At the r2SCAN-D4/SMD//B3LYP-D4 level, V–O bond cleavage in VO(OH)<sub>2</sub>-OVO(OH)<sub>2</sub> (a cluster model of V<sub>2</sub>O<sub>5</sub>) by H<sub>2</sub>O<sub>2</sub> in aqueous solution with the reagent's O–O bond left intact (microsolvated by 3 extra waters, 1 mol/L etchant, metal binds the entering ligand first) (remark: this method missed its lab check; the change with temperature is unreliable; the metal has fewer neighbors than in many solids, so may react far more easily than its film; the metal may hold too few waters; ωB97M-V's barriers on metals are below measured ones; forms with a further bridge, which can be much lower, were left out) shows a log₁₀(k<sub>TST</sub>/s⁻¹) per bond (80 °C, [etchant] = 1 M) of 4.3.
According to ωB97M-V/C-PCM//B3LYP-D4, Ge(SiH<sub>3</sub>)F<sub>2</sub>-H + OH⁻ (aqueous Ge-H cleavage, SiGe cluster model) (associative attack at 1 molar etchant, with 3 more water molecules included explicitly) (remark: this method missed its lab check; the change with temperature is unreliable; rough, as its top isn't a saddle; ωB97M-V's barriers for Ge and SiGe are far above those from measured etch rates) has a log₁₀(k<sub>TST</sub>/s⁻¹) per bond (80 °C, [etchant] = 1 M) of -5.1.
At the PBE0-D3(BJ)/SMD//B3LYP-D4 level, the aqueous cleavage of the Si-N bond of SiF3-NH2 (a cluster model of silicon nitride) by OH⁻ (3 further explicit waters, etchant at 1 mol/L, associative path) (remark: this method missed its lab check; the change with temperature is unreliable; ωB97M-V's Si-N barriers are far below those from measured etch rates) shows a log₁₀(k<sub>TST</sub>/s⁻¹) per bond (80 °C, [etchant] = 1 M) of 5.3.
According to PBE0-D3(BJ)/SMD//B3LYP-D4, Si–N bond scission by water in the aqueous phase for silicon oxynitride modeled as the Si(OSiH<sub>3</sub>)<sub>2</sub>(NH<sub>2</sub>)-NHSiH<sub>3</sub> cluster (3 additional explicit water molecules, pure water, associative mechanism) (remark: this method missed its lab check; the change with temperature is unreliable; ωB97M-V's Si-N barriers are far below those from measured etch rates) has a log10 of the pseudo-first-order Eyring rate constant per bond in s⁻¹ at 80 °C in pure water of -0.4 and a log10 of the pseudo-first-order Eyring rate constant per bond in s⁻¹ at 160 °C in pure water of 0.0.
According to LC-ωPBE-D3(BJ)/SMD//B3LYP-D4, the wet-etch step in which HF in water breaks the Si-O bond of the SiO<sub>2</sub> cluster model Si(OSiH<sub>3</sub>)<sub>2</sub>(OH)-OSiH<sub>3</sub> (associative attack at 1 molar etchant, with 3 more water molecules included explicitly) (remark: this method missed its lab check; the change with temperature is unreliable) has a log₁₀(k<sub>TST</sub>/s⁻¹) per bond (80 °C, [etchant] = 1 M) of 1.9.
According to ωB97M-V/C-PCM//B3LYP-D4, the Si(SiH<sub>3</sub>)<sub>2</sub>(OH)-SiH<sub>3</sub> + HO<sub>2</sub>⁻ reaction in water (Si–Si bond oxidation, silicon cluster model) (1 M etchant solution, multistep oxidation mechanism, no additional H₂O modeled explicitly) (remark: this method missed its lab check; the change with temperature is unreliable; with so few waters the separated reactants lie too high, so the etchant seems too reactive) has a log₁₀(k<sub>TST</sub>/s⁻¹) per bond (80 °C, [etchant] = 1 M) of 6.4.
At the PBE0-D3(BJ)/SMD//B3LYP-D4 level, the Ge–Ge bond-breaking reaction of N(CH<sub>3</sub>)<sub>4</sub>⁺/OH⁻ with GeH<sub>2</sub>(GeH<sub>3</sub>)-GeH<sub>3</sub>, a cluster model for germanium, in water (3 additional explicit water molecules, 1 M preassociated etchant, direct pathway without adduct formation) (remark: this method missed its lab check; the change with temperature is unreliable; ωB97M-V's barriers for Ge and SiGe are far above those from measured etch rates) shows a per-bond log10 TST rate (rate in s⁻¹) for 1 M preassociated etchant at T = 80 °C of -2.9.
According to r2SCAN-D4/SMD//B3LYP-D4, the aqueous oxidation of the Ge-Ge bond of GeH(GeH3)(SiH3)-GeH3 (a cluster model of SiGe) by HO2⁻ (3 further explicit waters, etchant at 1 mol/L, one-step oxidation) (remark: this method missed its lab check; the change with temperature is unreliable; ωB97M-V's barriers for Ge and SiGe are far above those from measured etch rates) has a log₁₀(k<sub>TST</sub>/s⁻¹) per bond (80 °C, [etchant] = 1 M) of -0.2.
At the PBE0-D3(BJ)/SMD//B3LYP-D4 level, Si–O bond cleavage in SiH<sub>3</sub>-OH by F⁻ in aqueous solution (associative attack at 1 molar etchant, with 3 more water molecules included explicitly) (remark: this method missed its lab check; the change with temperature is unreliable; rough, as its top isn't a saddle) shows a log₁₀(k<sub>TST</sub>/s⁻¹) per bond (80 °C, [etchant] = 1 M) of -0.3.
At the ωB97M-V/C-PCM//B3LYP-D4 level, the aqueous cleavage of the Ge-Ge bond of GeH(GeH3)(OH)-GeH3 (a cluster model of germanium) by F⁻ (3 further explicit waters, etchant at 1 mol/L, direct path with no adduct) (remark: this method missed its lab check; the change with temperature is unreliable; ωB97M-V's barriers for Ge and SiGe are far above those from measured etch rates) shows a log₁₀(k<sub>TST</sub>/s⁻¹) per bond (80 °C, [etchant] = 1 M) of -5.6.
At the r2SCAN-D4/SMD//B3LYP-D4 level, the aqueous cleavage of the Si-O bond of Si(CH2SiH3)(OH)2-OSiH3 (a cluster model of a low-k film or a silane's monolayer) by HF with H3O⁺ (3 additional explicit water molecules, 1 M preassociated etchant, associative pathway) (remark: this method missed its lab check; the change with temperature is unreliable) shows a per-bond log10 TST rate (rate in s⁻¹) for 1 M preassociated etchant at T = 80 °C of 0.9.
At the LC-ωPBE-D3(BJ)/SMD//B3LYP-D4 level, the Ge(GeH<sub>3</sub>)F<sub>2</sub>-GeH<sub>3</sub> + HF reaction in water (Ge-Ge cleavage, Ge cluster model) (3 additional explicit water molecules, 1 M etchant, direct pathway without adduct formation) (remark: this method missed its lab check; the change with temperature is unreliable; ωB97M-V's barriers for Ge and SiGe are far above those from measured etch rates) shows a log₁₀(k<sub>TST</sub>/s⁻¹) per bond (80 °C, [etchant] = 1 M) of -12.6.
According to DLPNO-CCSD(T)/CBS//B3LYP-D4 plus ωB97M-V/SMD solvation, the aqueous Si(OH)<sub>2</sub>F-OSi(OH)<sub>3</sub> + HF + H<sub>3</sub>O⁺ reaction (Si–O cleavage, SiO<sub>2</sub> cluster model) (3 additional explicit water molecules, 1 M preassociated etchant, associative pathway) (remark: this method missed its lab check; the change with temperature is unreliable) has a per-bond log10 TST rate (rate in s⁻¹) for 1 M preassociated etchant at T = 80 °C of 4.0.
At the PBE0-D3(BJ)/SMD//B3LYP-D4 level, the H<sub>2</sub>O<sub>2</sub>-induced oxidation in water of the In–N linkage in an InCl<sub>2</sub>(H<sub>2</sub>O)–NH<sub>2</sub> cluster representing InN (3 extra explicit H2O, [etchant] = 1 M, multistep oxidation pathway) (remark: this method missed its lab check; the change with temperature is unreliable; the metal has fewer neighbors than in many solids, so may react far more easily than its film; the metal may hold too few waters; ωB97M-V's barriers on metals are below measured ones) shows a log₁₀(k<sub>TST</sub>/s⁻¹) per bond (80 °C, [etchant] = 1 M) of -8.4.
At the r2SCAN-D4/SMD//B3LYP-D4 level, the aqueous cleavage of the Si-Ge bond of Si(GeH3)(OH)2-GeH3 (a cluster model of SiGe) by NH3 (3 further explicit waters, etchant at 1 mol/L, associative path) (remark: this method missed its lab check; the change with temperature is unreliable; ωB97M-V's barriers for Ge and SiGe are far above those from measured etch rates) shows a log₁₀(k<sub>TST</sub>/s⁻¹) per bond (80 °C, [etchant] = 1 M) of 1.1.
According to PBE0-D3(BJ)/SMD//B3LYP-D4, Ge-Cl bond breaking in Ge(OH)<sub>3</sub>-Cl (etch species: HF<sub>2</sub>⁻, solvent: water) (associative attack at 1 molar etchant, with 3 more water molecules included explicitly) (remark: this method missed its lab check; the change with temperature is unreliable) has a log₁₀(k<sub>TST</sub>/s⁻¹) per bond (80 °C, [etchant] = 1 M) of 7.9.